First-principles data

Calculations on an O vacancy with added N near the interface of amorphous HfO2 on amorphous In3GaZn2O8 (0.5 Å into the amorphous In3GaZn2O8 from interface 2) with HSE (remark: one site in one model; shallow levels aren't counted; the defect moves or rebonds away from this site; includes a wider rearrangement of the stack; a more oxidized form may be more stable) yield a thermodynamically stable charge state with E_F at the valence band maximum of amorphous In3GaZn2O8 of 5 e.

With r2SCAN molecular dynamics, we obtain for the recoil ejection of TiF from the surface of F-modified TiN(100) (N → 3 F, 1.4 per nm²), initially bare (kick along the outward normal to the group TiF as a whole, which has 4 Ti-N and 1 Ti-F bonds to the surface and whose Ti lies 1.79 Å below the highest atom, 0.71 nm² cell at 0 K) (remark: not checked against measurements) an estimated asymptotic outward kinetic energy of TiF for an initial recoil energy of 8.397 eV of 0.51 eV and an estimated asymptotic outward kinetic energy of TiF for an initial recoil energy of 10.31 eV of 2.46 eV.

Calculations on Pt interstitial in a-InGaZnO4 (charge +2, Fermi level at mid-gap, mean over cells' lowest sites) with DD-PBE0 on r2SCAN geometries (remark: not checked against measurements; a learned potential made the glass) yield a solution energy with a gas-phase Pt atom as reference of -5.27 eV.

With PBEsol ΔSCF on r2SCAN+rVV10 geometries, we obtain for an Al atom (in C2H6Al; bonded to 2 C, and to 2 O of the surface) of the adsorbed product of the step AlMe3 → AlMe2* + Me* on bare rutile TiO2(110) (coverage 0.87 per nm²) (remark: its lab check passed, but had no case like this; its calibration, in a metal, may not carry over; the product may have lower forms) an E_B(Al 2p3/2) (adsorbate-free surface E_vac = 0, calibrated to one experimental line) of 78.38 eV.

With optB88-vdW//rev-vdW-DF2, we obtain for the reaction Co(iPr-dad)2* → Co(iPr-dad)* + iPr-dad* on Co/Si-terminated CoSi2(110) (iPr-dad: 1,4-diisopropyl-1,4-diazabutadiene) (remark: the same calculation in rev-vdW-DF2 missed its lab check) a forward activation barrier from the adsorbed reactant of 0.73 eV and an energy of the activated complex relative to the reactant in the gas phase of -1.14 eV.

With GGA-PBEsol, we obtain for the close-packed ledges of alternating A and B character on the (0001) surface plane of ruthenium [P6_3/mmc, no. 194] (unreconstructed, one layer high, from the vicinal (01-19) surface with terraces 10.5 Å wide, with two sorts of step in turn, for the Ru atom with 11 neighbours within 3.15 Å) a z − z_bulk (z along the outward normal of the vicinal surface) of 0.04 Å, an average bond length change relative to bulk of -0.1 % and a centroid of the occupied d-projected DOS with respect to E_F of -3.09 eV.

With GGA-PBEsol, we obtain for the band of the torsion of CH3 bonded to N (mixed with the skeletal bend at Hf bonded to five N; rock of CH3 bonded to N; one mode per cell) at the reacting site after the step N-H* + Hf(NMe2)4 → N-Hf(NMe2)3* + HNMe2 on AlN(10-10), with one NH2 on each top Al and one H on each top N (0.9 nm² cell) (remark: the product may have lower forms; less sure, as it couples to atoms that were held) a harmonic vibrational wavenumber ν̃ of 297 cm^-1.

With r2SCAN+rVV10//rev-vdW-DF2, we obtain for the surface reaction SiHCl3* → SiHCl2* + Cl* over Si-terminated NbSi2(10-12) with a preadsorbed Cl density of 9.1 per nm² (1.53 nm² cell) (remark: the same calculation in rev-vdW-DF2 missed its lab check on clean surfaces' barriers; the layer has a lower arrangement that the search missed; the surface itself rearranges; counts from the reactant's rearranged layer; the top may be too high, as its layer is in a higher form than the reactant's; the search may have missed a lower arrangement of the layer; may include a further rebuilding of the surface) an energy of the activated complex relative to the reactant in the gas phase of 1.85 eV.

Calculations on an ordered monolayer of the alcohol C18H38O (R-OH → RO* + H*, R = octadecyl, H* on a surface anion) on bare monoclinic ZrO2(001) (2.48 molecules per nm², 2 per cell) with BEEF-vdW on rev-vdW-DF2 geometries (remark: this kind of calculation missed its lab check; such changes were mostly too negative; the surface may rebuild to a lower form) yield a ΔΦ (vacuum level shift, no band bending) of -1.08 eV.

With LDA on r2SCAN+rVV10 geometries, we obtain for an isolated slab with 8 metal-atom layers built from bulk ferroelectric Pca21 Hf0.5Zr0.5O2 in the (101) orientation (polar axis c, Hf and Zr in alternate planes, with 1 × (F⁻ added on the positive face and O replaced by F on the negative face) per 37 Å² cell) (remark: not checked against measurements; the bare film is only metastable) a reaction energy ΔE_r of the bare film with HF, releasing H2O, per pair of charges placed on the faces (negative if exothermic) of -3.916 eV.

Calculations on Ni on Ga's site at the Ga core of the 30° Shockley partial in GaP [F-43m] (Burgers vector 1/6⟨112⟩, line along ⟨110⟩, glide plane (111), core structure: glide set, with its core atoms paired along the line, one defect per 15.4 Å of line) with r²SCAN (remark: this method missed its lab check in Si) yield a defect–dislocation interaction energy, attraction counted as positive, Fermi energy 0.42 eV above the valence band edge of 0.92 eV and a defect–dislocation interaction energy, attraction counted as positive, Fermi energy 1.47 eV above the valence band edge of -0.16 eV.

With rev-vdW-DF2, we obtain for the band of the antisymmetric C-H stretch of CH3 bonded to C (2 modes per cell) at the reacting site after the step N-Hf(NH2)(NEtMe)2* + NH3 → N-Hf(NH2)2(NEtMe)* + HNEtMe (earlier: Hf(NEtMe)4 binds at N-H and loses NEtMe as HNEtMe, then NH3 replaces the grafted group's NEtMe with NH2, releasing HNEtMe) on β-Si3N4(0001) functionalized with NH2 at 6.0/nm² and NH at 6.0/nm² (1.5 nm² cell) (remark: such values missed their lab check in r2SCAN+rVV10; the product may have lower forms) an intensity-weighted band center in the harmonic approximation of 3005 cm^-1.